Computed values

According to r²SCAN, Mn3AlC [Pm-3m] has a heat of formation of -0.2 eV per atom. According to r2SCAN+U, Fe₂UO₆ [P3̄1m] has a heat of formation of -2.4 eV per atom. At the r2SCAN+rVV10 level, Na3ScI2Br4 [P21/c] shows a heat of formation of -1.7 eV per atom. According to rev-vdW-DF2, TaTeSe [P6₃mc] has a heat of formation of -0.5 eV per atom. According to r2SCAN+rVV10, Ca3Lu2P4 [C2/m] has a heat of formation of -1.4 eV per atom. According to r²SCAN, La₄Ni₇Sn₈ [P4̄2m] has a heat of formation of -0.6 eV per atom. According to r2SCAN+rVV10, ZnFe2Se4 [I-4] has a heat of formation of -0.4 eV per atom. At the r²SCAN level, Sr2BiH [P4/nmm] shows a heat of formation of -1.0 eV per atom. According to HSE06, YZn₃N₃ [R3̄m] has a heat of formation of -0.5 eV per atom. At the r²SCAN level, Rb₂Cd₅Sn₃ [I4/mmm] shows a heat of formation of -0.1 eV per atom. According to r²SCAN, CaSi₂B₂O₈ [P2₁/c] has a heat of formation of -3.0 eV per atom. According to r2SCAN+rVV10, Fe₂VBr₆ [C2/m] has a heat of formation of -0.9 eV per atom. At the r²SCAN level, RbNaTe [Pbca] shows a heat of formation of -1.2 eV per atom. At the r2SCAN+U+rVV10 level, Hg₂MnI₆ [C2/m] shows a heat of formation of -0.5 eV per atom. At the r²SCAN level, RuCuAl₂ [Fm3̄m] shows a heat of formation of -0.5 eV per atom. According to r2SCAN+rVV10, Li₁₀Pd₃Si₂ [Cm] has a heat of formation of -0.4 eV per atom. At the r²SCAN level, CuPt₅O₈ [P4̄m2] shows a heat of formation of -0.6 eV per atom. According to r2SCAN+U, CaFe₁₁O₁₆ [Pm] has a heat of formation of -1.8 eV per atom. At the r²SCAN level, Mn₃BiN [P4̄m2] shows a heat of formation of -0.2 eV per atom. According to r2SCAN+rVV10, ZrMo₂O₈ [P3̄m1] has a heat of formation of -2.5 eV per atom. According to r²SCAN, CsZnNiF₆ [Imma] has a heat of formation of -2.5 eV per atom. According to r2SCAN+rVV10, Cs₁₀Fe₂O₃Te₅ [P3̄m1] has a heat of formation of -1.3 eV per atom. At the r2SCAN+U+rVV10 level, MnRe₂O₈ [C2/m] shows a heat of formation of -1.9 eV per atom. According to r2SCAN+rVV10, SnICl [Pnma] has a heat of formation of -0.9 eV per atom. According to r²SCAN, AgAl₃As₂Se₂ [P4̄m2] has a heat of formation of -0.7 eV per atom. According to r²SCAN, FeNiPd [Imm2] has a heat of formation of -0.1 eV per atom. According to GGA-PBE, BaCuMn₂O₆ [C2/m] has a heat of formation of -1.7 eV per atom. According to r²SCAN, KNiSe [Pnma] has a heat of formation of -0.7 eV per atom. At the r2SCAN+U level, SrCrO₂ [Cmcm] shows a heat of formation of -2.5 eV per atom. At the r2SCAN+rVV10 level, RbCeTe2 [R-3m] shows a heat of formation of -1.7 eV per atom. At the GGA-PBE level, Ti₅Te₃ [P6₃/mcm] shows a heat of formation of -0.4 eV per atom. According to r2SCAN+D4, Te₇SCl₂ [Cm] has a heat of formation of -0.1 eV per atom.